* Fe(110) coating on bixbyite-type Sc2O3(110): r2SCAN+rVV10 (remark: this method failed a lab check: a work of adhesion's change between two substrates) interface separation energy 1.49 J m⁻², work of adhesion (capped at twice the metal surface energy) 1.49 J m⁻², contact angle 118 deg
* K2Se(110) (Fm-3m)/ErAuSn(110) (F-43m), coincidence cell 2: r2SCAN+rVV10 work of separation per unit area 0.882 J m⁻², closest atomic contact across the interface 2.82 Å, interface dipole barrier -2.51 eV
* orthorhombic lanthanum aluminum germanide (La3AlGe) in #26: r2SCAN meta-GGA theoretical E_g 0.00 eV
* RuTa on an a-ZrO2 substrate: r2SCAN meta-GGA (remark: a learned potential made the glass; this method failed a lab check: effective work function on HfO₂) eWF 4.12 eV
* Ag(110) (Fm-3m)/NaHF2(01-12) (R-3m) contact: r2SCAN+rVV10 with HSE06 band edges (remark: this method failed a lab check: a barrier's change between two metals on one substrate) φ_Bn 3.29 eV, φ_Bp 6.12 eV
* Cs2TeBr6(111) (Fm-3m) on MgPSe3(0001) (R-3): r2SCAN+rVV10 with HSE06 band edges barrier height for holes going from Cs2TeBr6 to MgPSe3 0.362 eV, barrier height for electrons going from MgPSe3 to Cs2TeBr6 -0.203 eV
* Pm-3m CsPbF3(110) on P212121 Ag2GeO3(001): r2SCAN+rVV10 with HSE06 band edges barrier height for holes going from CsPbF3 to Ag2GeO3 0.663 eV, barrier height for electrons going from Ag2GeO3 to CsPbF3 2.19 eV
* monolayer PtSe2 on Ti3C2Cl2: r2SCAN+rVV10 with HSE06 band edges (remark: this method failed a lab check: a barrier's change between two contacts, against spectra) φ_Bn 0.538 eV, φ_Bp 1.20 eV
* InPS4(100) (I-4) on HfS2(0001) (P-3m1): r2SCAN+rVV10 with HSE06 band edges barrier height for holes going from InPS4 to HfS2 -0.598 eV, barrier height for electrons going from HfS2 to InPS4 1.02 eV
* BN(110) (F-43m)/B6O(01-12) (R-3m): r2SCAN+rVV10 work of separation per unit area 1.37 J m⁻², closest atomic contact across the interface 1.56 Å, interface dipole barrier -0.907 eV
* CaSnO3(0001) (R-3) on BaNiO3(10-10) (P6_3/mmc): r2SCAN+rVV10 with HSE06 band edges barrier height for holes going from CaSnO3 to BaNiO3 0.307 eV, barrier height for electrons going from BaNiO3 to CaSnO3 1.91 eV
* Pm-3m SrHg(100) on Fm-3m TiN(100), fit 2: r2SCAN+rVV10 work of separation per unit area 0.981 J m⁻², closest atomic contact across the interface 2.64 Å, work function of SrHg minus that of TiN 0.961 eV
* Bi2Te2S on HfS2: r2SCAN+rVV10 with HSE06 band edges (remark: this method failed a lab check: barrier for holes) barrier height for holes going from HfS2 to Bi2Te2S -1.16 eV
* NbAs(001) (I4_1md)/TiS3(001) (P2_1/m): r2SCAN+rVV10 closest atomic contact across the interface 2.44 Å, interface dipole barrier -0.611 eV
* In3Ni on an a-Al2O3 substrate: r2SCAN meta-GGA (remark: a learned potential made the glass) vacuum WF of the gate electrode with the dielectric removed 4.08 eV, W_sep (unrelaxed) 0.422 J m⁻²
* RbDyS2(10-14) (R-3m) on Cu2O(110) (Pn-3m): r2SCAN+rVV10 with HSE06 band edges (remark: 4f levels left out) barrier height for holes going from RbDyS2 to Cu2O -1.02 eV, barrier height for electrons going from Cu2O to RbDyS2 0.169 eV
* CuAl2(211) (I4/mcm)/BaSb2O6(10-11) (P-31m): r2SCAN+rVV10 (remark: this method failed a lab check: work of separation) work of separation per unit area 1.99 J m⁻²
* TiS3(001) (P2_1/m) on Al2O3(01-12) (R-3c), coincidence cell 2: r2SCAN+rVV10 with HSE06 band edges barrier height for holes going from TiS3 to Al2O3 1.72 eV, barrier height for electrons going from Al2O3 to TiS3 -5.39 eV
* ZnS(110) (F-43m) on InGaP2(001) (P-4m2) [zincblende (100)]: r2SCAN+rVV10 with HSE06 band edges barrier height for holes going from ZnS to InGaP2 -0.867 eV, barrier height for electrons going from InGaP2 to ZnS 0.757 eV
* ThN(111) (Fm-3m)/Lu2Si2O7(010) (C2/m), coincidence cell 3: r2SCAN+rVV10 (remark: this method failed a lab check: work of separation) work of separation per unit area 1.72 J m⁻²
* TbAs(100) (Fm-3m)/Ge(100) (Fd-3m) contact: r2SCAN+rVV10 with HSE06 band edges (remark: this method failed a lab check: a barrier's change between two metals on one substrate; 4f levels left out) φ_Bn 0.643 eV, φ_Bp 0.0284 eV
* 1L-MoSe2/1L-PtO2: r2SCAN+rVV10 with HSE06 band edges (remark: this method failed a lab check: barrier for holes) barrier height for holes going from PtO2 to MoSe2 -2.44 eV
* L21 ScCu2Al: r2SCAN meta-GGA bulk modulus B_0 119 GPa
* Fm-3m Ir(111) on P6/mmm ZrB2(0001): r2SCAN+rVV10 work of separation per unit area 6.13 J m⁻², closest atomic contact across the interface 2.60 Å, work function of Ir minus that of ZrB2 0.892 eV
* Sr3As4(110) (Fdd2) on Ba2CaWO6(001) (I4/m): r2SCAN+rVV10 with HSE06 band edges barrier height for holes going from Sr3As4 to Ba2CaWO6 3.12 eV, barrier height for electrons going from Ba2CaWO6 to Sr3As4 0.000890 eV
* 1L-InOBr/1L-Cu2WS4: r2SCAN+rVV10 E_b 9.68 meV/Å², d_interlayer 3.32 Å, interfacial dipole step ΔV -0.0247 eV
* MgSnP2 in I-42d: r2SCAN meta-GGA elastic shear modulus 29 GPa, elastic modulus 76 GPa
* InAs(001) covered by W: r2SCAN with HSE06 band edges (remark: this method failed a lab check: a barrier's change between two contacts on one III–V crystal; this method failed a lab check: a barrier's change between two nitrides or other such compounds on Si or Ge) φ_Bn -0.415 eV, φ_Bp 0.665 eV
* BaCaGeS4 in P21/m: HSE06 hybrid DFT smallest HSE06 direct gap between the first and second conduction bands near the band edge (up to 5 eV) 0.10 eV
* Sr2NBr(0001) (R-3m) on CaS(100) (Fm-3m): r2SCAN+rVV10 with HSE06 band edges barrier height for holes going from Sr2NBr to CaS -0.513 eV, barrier height for electrons going from CaS to Sr2NBr -1.03 eV
* BaZrO3(110) (Pm-3m) on Rb2Te(110) (Fm-3m): r2SCAN+rVV10 with HSE06 band edges barrier height for holes going from BaZrO3 to Rb2Te -2.15 eV, barrier height for electrons going from Rb2Te to BaZrO3 0.00689 eV
* Cr(110) coating on fluorite-type CaF2(110): r2SCAN+rVV10 vertical distance across the interface 1.86 Å